formula	case	functional	remark	result
H-terminated Si(001)-(2×1) under +1.5% in-plane strain	reaction Ge2H6(g) + H* → GeH3* + GeH4(g) (exchange with a surface group; the molecule's Ge atom gives one of its own H atoms to the leaving group, and takes the surface's) at a surface Si atom, 2.44 nm² slab cell	transition-state theory on ωB97M-V//r2SCAN+rVV10	not checked against measurements	log₁₀ of the rate of crossing the barrier from the gas, per free site, in s⁻¹, at p = 1 Torr and T = 400 °C -7.0; log₁₀ of the rate of crossing the barrier from the gas, per free site, in s⁻¹, at p = 1 Torr and T = 600 °C -4.6; log₁₀ of the rate of crossing the barrier from the gas, per free site, in s⁻¹, at p = 1 Torr and T = 800 °C -3.0; log₁₀ of the rate of crossing the barrier from the gas, per free site, in s⁻¹, at p = 1 Torr and T = 1000 °C -1.9; base-10 logarithm of the rate constant (s⁻¹) at 400 °C, with the adsorbed state as the initial state 0.4; base-10 logarithm of the rate constant (s⁻¹) at 600 °C, with the adsorbed state as the initial state 3.5
OH-terminated SiO2(101) (α-cristobalite, single silanols, 4.9 OH nm⁻²)	etch step (*O)3Si(NH2) + HF(g) → (*O)2SiF(NH2) + *OH (HF breaking the Si-O back bond), periodic slab with a lateral area of 1.63 nm²	transition-state theory on HSE06-D3(BJ)//r2SCAN+rVV10 with a ωB97M-V cluster correction	r2SCAN+rVV10 missed its lab check on barriers; a higher saddle may lie on the way	base-10 logarithm of the reaction rate in s⁻¹ per unoccupied site, starting from the gaseous reactant at 1 Torr and 250 °C -5.1; base-10 logarithm of the reaction rate in s⁻¹ per unoccupied site, starting from the gaseous reactant at 1 Torr and 600 °C -2.2; log10 of the forward rate constant (s⁻¹) at 25 °C, starting from the adsorbed reactant -11.9; log10 of the forward rate constant (s⁻¹) at 250 °C, starting from the adsorbed reactant -1.4; log10 of the forward rate constant (s⁻¹) at 600 °C, starting from the adsorbed reactant 4.2